DFT-PBEsol run on tetragonal lithium indium oxide finished: static k value = 23.2